atomic N adsorbed on fluorinated monoclinic ZrO2(-111), with 18.0 F per nm² (adsorbate density 0.75 nm^-2) was studied in HSE06-D3//r²SCAN+rVV10 (remark: not checked against measurements; distant slab atoms move, so it may depend on the cell's size; the surface is metastable, as it has a lower form; a bond of the surface opens), where its adsorption energy, defined as E(adsorbate/surface) − E(surface) − E(free adsorbate) equals -0.69 eV and its E(adsorbate/surface) − E(surface) − ½E(N2) equals 4.21 eV.
the gas-phase addition MoO2(acac)2 + H2 → Mo(acac)2(OH)2 (acac: acetylacetonate) was studied in r²SCAN-D4//ωB97X-D3(BJ) (remark: not checked against measurements), where its enthalpy of activation at 298 K (singlet pathway, from separated reactants) equals 163.3 kJ mol⁻¹.
Within DD-RSH-CAM, a Ce atom occupying a Ti lattice site in rutile titanium dioxide is found to have a shortest Ce–O bond length, q = +2 of 2.06 Å, an off-center distance of the Ce dopant, charge state +2 of 0.57 Å, a shortest Ce–O bond length, q = 0 of 2.14 Å and an off-center distance of the Ce dopant, charge state 0 of 0.16 Å.
an extra Ru atom in amorphous SiO2 with one OH group to six Si (charge +3, mean over cells' lowest sites) was studied in r2SCAN (remark: the glass is a bond-switching model), where its Bader charge on the Ru atom equals 1.64 e and its N↑ − N↓ equals 2.3 μB.